Computed values

compound, symmetry, method, remark, mixing energy relative to AlP and AlAs in the F-43m structure [meV/atom]
Al2AsP, "P-4m2, No. 115", PBEsol, doubtful: it includes the strain energy of another functional's geometry, 6.557